We ran r2SCAN + T-matrix and Boltzmann transport on the point defect Sb_Ga in 3C-gallium monophosphide ([defect] = 1×10²⁰ cm⁻³, q = +2, ignoring scattering from mobile carriers) (remark: this method missed its lab check on dopants that give free carriers; the defect's scattering is probably a little low) and found that its ⟨τ_ph-def⁻¹⟩ at 0.5 THz (IFC perturbation only) is 0.0017 ns⁻¹, its ⟨τ_ph-def⁻¹⟩ at 1 THz (IFC perturbation only) is 0.033 ns⁻¹, its ⟨τ_ph-def⁻¹⟩ at 1.5 THz (IFC perturbation only) is 0.19 ns⁻¹, its ⟨τ_ph-def⁻¹⟩ at 2 THz (IFC perturbation only) is 0.88 ns⁻¹ and its ⟨τ_ph-def⁻¹⟩ at 3 THz (IFC perturbation only) is 26 ns⁻¹.

We ran GGA-PBEsol on monoclinic P21/c HfO2 doped with 12.5% Ce on the cation sites (in-plane lattice fixed to the polar phase's (111) plane at +2% biaxial strain, most stable orientation of this phase, one Hf28Ce4O64 special quasirandom structure) (remark: not checked against measurements) and found that its theoretical band gap E_g (counting any defect levels) is 2.23 eV.